Calculated properties

bixbyite indium oxide [#206], F_O by r2SCAN meta-GGA -> dNN(F–In) at q = +1 2.24 angstrom, off-center displacement of F (charge state +1) 0.09 angstrom